crystal & space group & case & theory & energy of formation [eV/atom] \\
\hline
RbAu & P-43n & - & DFT (r2SCAN) & -0.32 \\
Hf2 Pd7 Se12 Ta2 & C2/m, #12 & non-spin-polarized & r²SCAN+rVV10 & -0.69 \\